Calculated properties

| crystal | space group | system | functional | long-wavelength refractive index (IPA + SOC) | zero-frequency IPA birefringence including spin–orbit interaction |
|---|---|---|---|---|---|
| TiNa₄Se₄ | Pnma | gap: HSE06, wavelength: 589, thickness: 500 | r2SCAN with spin-orbit coupling, by independent particles and with the shift to HSE06's gap, at long wavelengths | 2.18 | 0.037 |